We ran r2SCAN+rVV10 on the 119Sn Mössbauer spectrum of Rb2CaSn2Se4 [C2/m] and found that its isomer shift against CaSnO3 or SnO2 (Sn) is 2.83 mm/s, its quadrupole splitting (Sn) is 1.02 mm/s, its field gradient Vzz (Sn) is -12.2 ×10²¹ V/m² and its field gradient's asymmetry (Sn) is 0.13.

We ran DFT-r2SCAN on the 119Sn Mössbauer spectrum of Ti2CuSn [P4/mmm] and found that its isomer shift against CaSnO3 or SnO2 (Sn) is 1.56 mm/s, its quadrupole splitting (Sn) is 1.00 mm/s, its field gradient Vzz (Sn) is -12.0 ×10²¹ V/m² and its field gradient's asymmetry (Sn) is 0.00.